At the r2SCAN+U and HSE06 level, melilite-type MnSr₂Ge₂O₇ shows a clamped-ion dielectric permittivity ε(∞) of 2.93, an ionic dielectric constant of 6.90, an optical index n of 1.71, an optical birefringence of 0.005, a reflectance in the transparent region below the gap of 0.069 and an α_el of 17.1 Å³ per formula unit.

According to DFT (r2SCAN), Cr₄MnCuSe₈ (F-43m) (T = 600 K) has a median mean free path (MFP) of heat-conducting phonons of 56 nm, a median group speed of heat-conducting phonon modes of 2.2 km s⁻¹ and a median lifetime of heat-carrying phonons of 15 ps.

According to DFT (r2SCAN), Cu₃BaO₄ (Cmmm) has a magnetic moment per atom of 0.00 Bohr magnetons per atom.

According to DFT (r2SCAN), FeRh2Se4 (C2/m) (at 600 K) has a 50% thermal conductivity accumulation frequency at 100 nm grain size of 63 1/cm and a 90% thermal conductivity accumulation frequency at 100 nm grain size of 133 1/cm.